First-principles data

[r2SCAN on HSE06 geometries] α-alumina, H interstitial defect, charge 0, spin 1/2, about S6 symmetry, nucleus: Al with 6 O at 1.85 to 1.97 Å, 3.66 Å from the atom with the most spin, mean of 6 alike (remark: this charge is never the stable one): aluminum-27 nuclear quadrupole coupling eQV_zz/h = 2.06 MHz, spin-up minus spin-down electron count in the atom's Voronoi cell = 0.002 electrons
[PBEsol + non-self-consistent spin-orbit coupling on rescaled r2SCAN geometries] PtSi (Pnma), free-standing 0.74 nm diameter [100] nanowire, 16 atoms per repeat, as Pt8Si8 (remark: partly reconstructed from the ideal cut): broadened density of states at the Fermi level (E_F in the band gap) = 0.478 states/(eV atom)
[r2SCAN+rVV10] isolated Ir adatom on strained Cu(110) (in-plane ε_xx = ε_yy = −1.5%) (remark: this method missed its lab check on metal adatoms; the adatom is metastable, as it's lower once it enters or rearranges the surface): atomic adsorption energy with respect to the isolated atom (negative means binding) = -5.602 eV
[PBEsol + Landauer transport] Ti at the (11-21)[1-100] symmetric tilt grain boundary in hcp Ru, substituting for Ru, 4.77 solute atoms per nm² (remark: the same calculation in r2SCAN missed its lab check on pure metals' clean boundaries; may not be converged): increase in resistance-area product over the clean boundary = 0.24 fΩ m², area-normalized resistance = 0.637 fΩ m², R̄ = 49.9 %, conductance per area from the Landauer formula = 0.7835 ×10¹⁵ S/m²
[r2SCAN-D4//ωB97X-D3(BJ)] gas-phase electron–TiClBr2 collision process yielding the TiClBr⁺ fragment ion, a neutral Br atom and 2 free electrons (remark: not checked against measurements): 0 K thermochemical limit for the reaction = 11.90 eV
[LAK on r2SCAN geometries] amorphous Ga-Zn oxide (Ga:Zn = 1:5), Zn atom (bonded to 3 O; 2.81 Å from the defect) at an O vacancy (charge 0; the missing O was bonded to 1 Ga and 2 Zn; nearest metals Ga at 1.6 Å, Zn at 1.7 Å, Zn at 2.4 Å, Zn at 2.8 Å and Zn at 2.8 Å) (remark: such values missed their lab check; a learned potential made the glass): nuclear quadrupole coupling constant C_Q of ⁶⁷Zn = 49.5 MHz
[a collision-limit estimate on PBE0-D3(BJ)] gas-phase reaction AlCl2(OPh) → AlCl2 + OPh (remark: not checked against measurements): upper bound on log10(k∞/s⁻¹) at 200 °C = -23.0, upper bound on log10(k∞/s⁻¹) at 300 °C = -15.6, upper bound on log10(k∞/s⁻¹) at 400 °C = -10.5
[ωB97M-V//ωB97X-D3(BJ)] gas-phase dissociative electron attachment e⁻ + Mg(tBu)Cl → MgCl + tBu⁻ (remark: not checked against measurements): 0 K thermochemical limit for the reaction = 2.24 eV
[r2SCAN+rVV10] OSG (SiCOH) with two methyl groups per three Si atoms (modeled as Si27C18O45H54), reaction Si-CH3 + NH3 → Si-NH2 + CH4 of one molecule with one Si-CH3 bond, at one 1.83 Å bond picked for a low transition state, with the attacked Si bonded to 3 O and 1 C, and the leaving C to 3 H and 1 Si at angles of 110°, 110° and 112° to the bond (remark: barely checked against measurements; the glass is a bond-switching model; probably about 0.2 eV too low, to judge by coupled cluster on molecules): saddle-point energy (isolated molecule + pristine glass taken as zero) = 1.76 eV, E_a (from the molecule's lowest state next to the bond) = 1.47 eV
[HISS] O interstitial near the o-HfO2(100)/a-SiO2 interface, 6.2 Å into the amorphous SiO2 from interface 2, bonded to 2 Si at charge 0, bonded to 2 Si at charge -2 (remark: one site in one model; its depth differs with its charge; the same calculation in HSE06 missed its lab check): thermodynamic transition level (0/-2) with respect to the valence band maximum of orthorhombic HfO2 = 3.54 eV
[scalar-relativistic r2SCAN] an isolated pair of neutral V and Zn atoms, lowest electronic state found, head-on collision, by centre-of-mass energy (remark: not checked against measurements): minimum interatomic separation R_min in a collision at 300 eV = 0.731 Å, minimum interatomic separation R_min in a collision at 1000 eV = 0.523 Å, minimum interatomic separation R_min in a collision at 3000 eV = 0.3646 Å
[r2SCAN+rVV10 on r2SCAN geometries] an extra Mo atom in porous organosilicate glass (SiCOH) with two methyl groups to three Si, Fermi level at mid-gap (remark: not checked against measurements; the glass is a bond-switching model; a higher charge may be more stable): thermodynamically stable charge state = 1 e
[LC-ωPBE-D3(BJ)/SMD//B3LYP-D4 with no outer waters] [Mn(H2O)6]²⁺ + C2H8N2 = [Mn(C2H8N2)(H2O)4]²⁺ + 2 H2O (aqueous), ligand, in any protonation state: ethylenediamine (remark: the same calculation in ωB97M-V/SMD missed its lab check; the method's mean absolute error on like measurements is 8.8 log units): common logarithm of the equilibrium binding constant at 25 °C = 10.9
[r2SCAN] H interstitial at the Σ3 [1-10](111) symmetrical tilt boundary of bcc Mo, one H atom per 0.17 nm² of boundary, pulled along its normal at 0 K with the lateral lattice held, 30-site bicrystal 4.5 Å across at its narrowest with boundaries 14 Å apart (remark: not checked against measurements; usually a few % past an instability): ideal tensile strength σ_max (peak normal stress) = 32.8 GPa
[ωB97M-V/SMD//B3LYP-D4] aqueous reaction Si(NH2)3-NHSiH3 + H3PO4 + H3O⁺ (Si–N cleavage, silicon nitride cluster model), 3 further explicit waters, etchant at 1 mol/L, its parts already together, associative path (remark: this method missed its lab check): electronic energy of the adduct (third intermediate) referenced to the infinitely separated reactants = -222.2 kJ mol⁻¹, electronic energy of the fourth transition state relative to the separated reactants (2 H transfers) = -210.2 kJ/mol, E(adduct INT4) − E(separated reactants) = -226.1 kJ mol⁻¹, electronic energy of the fifth transition state relative to the separated reactants (H transfer) = -217.3 kJ/mol, electronic energy of the fifth intermediate (adduct) relative to the separated reactants = -255.0 kJ mol⁻¹, electronic energy of the sixth transition state relative to the separated reactants (Si-N breaks) = -201.6 kJ/mol
[rev-vdW-DF2] dissociation of adsorbed SiF2CH3 into SiFCH3* and F* on Si-terminated t-MoSi2(112) (tetragonal) (remark: not checked against measurements): reaction energy for separately adsorbed reactants and products = -0.11 eV